{"formula": "Pt2FeGa", "sg": "I4/mmm, no. 139", "xc": "DFT-r2SCAN", "ΔEf [eV/atom]": -0.47}
{"formula": "Mg5Zr", "sg": "C2/m, no. 12", "xc": "DFT-r2SCAN", "ΔEf [eV/atom]": 0.03}
{"formula": "KPbYCl6", "sg": "P-31c", "xc": "r²SCAN+rVV10", "ΔEf [eV/atom]": -2.19}
{"formula": "KHgRuCl6", "sg": "P312, no. 149", "xc": "r²SCAN+rVV10", "ΔEf [eV/atom]": -1.14}
{"formula": "Y3InB", "sg": "Pm-3m", "xc": "DFT-r2SCAN", "ΔEf [eV/atom]": -0.40}
{"formula": "Ti4Ni3Pt2", "sg": "C2/m, no. 12", "xc": "DFT-r2SCAN", "ΔEf [eV/atom]": -0.61}
{"formula": "Ni3OF5", "sg": "Amm2, no. 38", "xc": "r²SCAN+U", "ΔEf [eV/atom]": -2.00}
{"formula": "Al2SeSBr2", "sg": "Cm, no. 8", "xc": "r²SCAN+rVV10", "ΔEf [eV/atom]": -1.18}
{"formula": "FePtSnO6", "sg": "P4_2nm, no. 102", "xc": "r²SCAN+U", "ΔEf [eV/atom]": -1.32}
{"formula": "EuYbCu2Sb2", "sg": "P-3m1, no. 164", "xc": "DFT-r2SCAN", "ΔEf [eV/atom]": -0.81}
{"formula": "Ca2NiCoSi4O12", "sg": "C2, no. 5", "xc": "r²SCAN+U", "ΔEf [eV/atom]": -2.88}
{"formula": "K6YbBr8", "sg": "Fm-3m, no. 225", "xc": "r²SCAN+rVV10", "ΔEf [eV/atom]": -2.02}